First-principles data

compound & symmetry & system & method & remark & density of states N(E) averaged over approximately E_F ± 0.4 eV [states/eV per atom] \\
\hline
BaSb₂ & I4₁/amd, tetragonal & - & rev-vdW-DF2 & - & 0.503 \\
NiAs-type AlAs & P6₃/mmc, hexagonal & Al-site Bi, 1-in-18 replacement & DFT-PBEsol & doubtful & 0.239 \\
Ir3Cu4Al3 & P-1 & Ag substituting for Cu (next to 4 Al, 4 Cu and 3 Ir), 1 in 12 & DFT-r2SCAN & - & 0.412 \\
AlB2-type MgB2 & P6/mmm & C substituting for B, 1 in 48 & DFT-HSE06 & - & 0.173 \\